* SnSi₆CGe₆ (P1), neutral missing Ge atom (site 6 of 6), 28-atom cell: r²SCAN+SOC electronic density of states near the Fermi level (within about 0.4 eV) 0.180 states/eV per atom
* Sc₂RuIn(1 1 0) surface (P4/mmm), 4.6 Å film: v2-sregTM electronic density of states near the Fermi level (within about 0.2 eV) 0.652 states/eV per atom
* GdNiAl (P6̄2m), Lu-for-Gd substitution, 1 in 9: HISS electronic density of states near the Fermi level (within about 0.4 eV) 0.496 states/eV per atom, spin polarization ratio near the Fermi energy 4.77 %, net spin magnetic moment per cell 59 Bohr magnetons, maximum local spin moment 7.169 Bohr magnetons
* Sc3Ru2IrAl3 (P-62m): DFT (LDA) computed band gap 0.00 eV